Computed values

Task: estimate the SevenNet-0 (machine-learned potential) result for ErNiGa5 (P4/mmm, #123).
Answer: elastic constant C44 21.20 GPa, Poisson's ratio (Hill average) 0.357, longitudinal speed of sound in a polycrystal 3.736 km/s, transverse speed of sound in a polycrystal 1.762 km/s and elastic Debye temperature 227.3 K

Task: estimate the r2SCAN meta-GGA result for TaRe2Ga (P4/mmm, #123).
Answer: density 16.95 g/cm³, mean distance to the nearest neighbour 2.708 Å, lattice constant a 4.342 Å, lattice constant c 3.239 Å and mean distance from the Re site to its 14 nearest neighbours 2.887 Å

Task: estimate the DFT (PBEsol) result for Lu2FeGaC (P4/mmm).
Answer: energy of formation -0.48 eV/atom

Task: estimate the HSEsol result for WNi5Al4 (P4/mmm, #123) (at the lattice parameters of WIr5Al4).
Answer: calculated band gap 0.00 eV

Q: What does DFT (PBEsol) give for YWO4 (I41/a, #88) (12 GPa)?
A: The density of states within about 0.4 eV of the Fermi level is 0.650 states/eV per atom.

Q: What does r2SCAN meta-GGA give for VNiBi (P63/mmc, #194) (remark: not the ground state; doubtful)?
A: The elastic Debye temperature is 221.8 K.

Q: What does PET-OMat-S (machine-learned potential) give for MnB (Cmcm) (+3% biaxial strain in the (001) plane)?
A: The energy relative to the unstrained cell is 19.86 meV/atom and the mean in-plane stress, positive in tension is 12.34 GPa.

Task: estimate the DFT (PBEsol) result for SrGd2NiO5 (Immm, #71) (at the lattice parameters of BaGd2NiO5).
Answer: mean distance to the nearest neighbour 2.202 Å and mean distance from the Sr site to its 10 nearest neighbours 2.885 Å